Simulation summary

monoclinic HfO2 (P21/c), C on O's site next to S on O's site, charge +1, spin 1/2, on the O site with 3 Hf at a mean 2.08 Å and the O site with 3 Hf at a mean 2.08 Å, about C1 symmetry, nucleus: Hf with 6 O at 2.04 to 2.29 Å and 1 S at 2.62 Å, 3.44 Å from the atom with the most spin by r2SCAN on HSE06 geometries => atomic spin population (Voronoi partitioning) 0.043 electrons
4H-carborundum, pair made of a vanadium substitutional on silicon and a carbon interstitial, 4H polytype, charge 0, spin 1/2, on the quasi-cubic site of Si, about Cs symmetry, nucleus: Si with 4 C at 1.84 to 1.90 Å, 3.13 Å from the atom with the most spin, mean of 2 alike by DD-PBE0 on HSE06 geometries => atomic spin population (Voronoi partitioning) 0.003 electrons
diamond cubic Si (Fd-3m), Sb on Si's site next to Te on Si's site, charge 0, spin 1/2, about C3v symmetry, nucleus: Si with 4 Si at 2.34 to 2.36 Å, 5.75 Å from the atom with the most spin, mean of 3 alike by HSE06 (remark: the cell is far too small for this state) => atomic spin population (Voronoi partitioning) 0.005 electrons, PAW-sphere s spin population of the atom 0.002 electrons, p-projected spin magnetization within the atom's PAW sphere 0.001 electrons